DFT results

MS1 predicts that Sr₅Mg (space group #123) (remark: doubtful: it includes the strain energy of another functional's geometry) has a formation energy per atom of 0.0 eV per atom.